Computed values

(CH₃)₃CNH₂ surface species on a Mo₃Si(110) slab with silicon termination by optB88-vdW//rev-vdW-DF2 (remark: the same calculation in rev-vdW-DF2 missed its lab check on binding energies) => harmonic free energy of adsorption at 10 Pa (200 °C) 0.06 eV, harmonic free energy of adsorption at 10 Pa (300 °C) 0.33 eV, harmonic free energy of adsorption at 10 Pa (400 °C) 0.60 eV
Si segregated at the Σ7 (213̄0)[0001] symmetric tilt grain boundary in hcp Ru, 1 solute atom per 0.61 nm² by PBEsol (remark: the same calculation in r2SCAN missed its lab check) => segregation energy from a substitutional site in bulk Ru (negative if bound) (most stable site) -1.42 eV
amorphous HfO2 with 6.7 OH per nm², C atom (bonded to 3 F and C; C-F 1.33 to 1.38 Å, C-C 1.51 Å) of intact adsorbed hexafluoroacetylacetone (enol), coverage 0.84 per nm² by PBEsol ΔSCF on r2SCAN+rVV10 geometries (remark: its lab check passed, but had no case like this; one small patch, and a learned potential made the glass; at best metastable, as a reacted form is lower; a bond of the surface opens; less sure, as electrons probably drifted into a level that the hole pulls down) => core-level C 1s binding energy (from the vacuum level of the adsorbate-free surface, calibrated to one measured line) 297.22 eV
Mo (Im3̄m), Fᵢ migration, in 1 bar HF + 1 bar H₂, dilute limit assumed, compound phases excluded by r2SCAN+rVV10 + harmonic transition-state theory on rescaled r2SCAN geometries and vibrations (remark: not checked against measurements) => log10 of the permeability in atoms/(m s) (100 °C) -41.6, log10 of the permeability in atoms/(m s) (400 °C) -15.2, log10 of the permeability in atoms/(m s) (800 °C) -2.9
gaseous Si(OH)(OMe)2, name: hydroxodimethoxosilicon by ωB97M-V//ωB97X-D3(BJ) (remark: not checked against measurements) => vertical ionization energy 7.69 eV, adiabatic ionization energy 6.14 eV, vertical electron affinity 0.64 eV, adiabatic electron affinity 1.53 eV, anion vertical detachment energy 2.47 eV
heavily indium-doped Si₃Ge (P-4m2) with 4.17% silicon-site substitution (1.5×10²¹ cm⁻³), ordered alloy, periodic array of neutral dopants, site beside 2 Si and 2 Ge, at the undoped r2SCAN lattice, site symmetry mm2, no spin-orbit coupling by TASK on r2SCAN geometries (remark: the same calculation in HSE06 missed its lab check; another form is close in energy, and other methods may prefer it) => optical effective mass (undoped host with as many holes in rigid bands) 0.344 m_e, unscreened plasma energy (undoped host with as many holes in rigid bands) 2.46 eV
one nickel atom on free-standing monolayer 1H-WS₂ with a vacancy of one tungsten and all its six sulfur neighbours, at its energetically most favourable site by r2SCAN+rVV10 => distance from the sheet's mid-plane 0.00 Å, Bader charge of Ni -0.12 e, Hirshfeld moment of Ni 1.00 μB, net spin moment 0 μB, shortest Ni-W distance 2.53 Å
GaN (P6₃mc), Bi on N's site at the I1 stacking fault on (0001), charge state 0 by PBEsol on r2SCAN geometries (remark: not checked against measurements) => segregation energy (on the site nearest the fault plane, negative if bound) -0.039 eV, segregation energy (on the lowest site near the fault, negative if bound) -0.073 eV
an adlayer of NH on Co/Si-terminated CoSi2(110), 1.21 nm² cell by rev-vdW-DF2 => work function (0.8 per nm²) 4.84 eV, mean Bader charge per adsorbate (0.8 per nm²) -1.46 e, work function (2.5 per nm²) 4.36 eV, mean Bader charge per adsorbate (2.5 per nm²) -1.46 e, work function (4.9 per nm²) 3.53 eV, mean Bader charge per adsorbate (4.9 per nm²) -1.48 e
gas-phase reaction Al(CH3)3 + cyclo[CH2SiH2CH2SiH2] → Al(CH2SiH2CH2SiH2CH3)(CH3)2, second reactant: a molecular model of a carbosilane ring of two Si; surface modeled: a low-k organosilicate by PW6B95-D3(BJ)//ωB97X-D3(BJ) (remark: not checked against measurements; the new group bends back onto the metal, which a surface may not allow) => reaction enthalpy at 298 K -115.3 kJ/mol
gas-phase reaction LaCp2(OiPr) → LaCp2 + OiPr by ωB97M-V//PBE0-D3(BJ) (remark: not checked against measurements) => bond dissociation enthalpy at 298 K 484.1 kJ/mol, Gibbs energy of reaction at 298 K and 1 bar 441 kJ/mol, Gibbs energy of reaction at 500 K and 1 bar 408 kJ/mol, Gibbs energy of reaction at 700 K and 1 bar 375 kJ/mol
amorphous InGaZnO4 (cooled at 3 K/ps), Ga atom (bonded to 5 O at 1.85 to 2.22 Å), defect-free, quenched sample 3 by LAK on r2SCAN geometries (remark: such values missed their lab check; a learned potential made the glass) => quadrupole coupling C_Q of ⁷¹Ga -15.0 MHz